Computed values

[revPBE+D3(BJ)] rhombohedral Bi in R-3m, +1.5% shear strain between [1-100] and [0001] (remark: doubtful: the k-mesh, or the interpolation on it, may be too coarse): electronic DOS in a window of about ±0.2 eV centered on the Fermi energy = 0.060 states/eV per atom
[MACE-MPA-0 (machine-learned potential)] NbSiC2 in P-4m2: softest optical mode frequency at q = 0 (negative if unstable) = 167.7 1/cm
[DFT (PBE)] ZrNiB in Pmmn: a = 3.419 angstrom, lattice constant b = 17.72 angstrom, c-axis lattice parameter = 6.113 angstrom
[WC] NiFe in R-3m: electronic DOS in a window of about ±0.2 eV centered on the Fermi energy = 0.939 states/eV per atom, mean Fermi velocity ⟨v_F⟩ = 3.447 10⁵ m/s, spin polarization near the Fermi level = -40.68 %, max. atomic spin moment m_s = 2.394 μB; vs experimental value: Fe0.5Ni0.5 (alloy, Fm-3m): ordered moment 2.6 μB (for Fe, neutron diffraction and magnetometry)
[DFT (PBEsol)] NbMoC2 in Pmm2, biaxial ε_∥ = +0.5%, (001) plane: calculated electronic band gap = 0.00 eV
[DFT (PBE)] KLiTa2O6 in R3m (remark: doubtful): orientationally averaged effective hole mass (harmonic average) = 2.224 m_e
[DFT (PBEsol)] BCT-ZnO: orientationally averaged effective hole mass (harmonic average) = 0.374 m_e; vs experimental value: ZnO (wurtzite, P63mc): hole mass 0.59 m_e (single value)
[DFT (PBE)] wurtzite CdO in P6_3mc, biaxial ε_∥ = +2%, (11-20) plane: strain-induced change in total energy = 3.781 meV atom⁻¹, avg. in-plane stress (+ = tension) = 1.857 GPa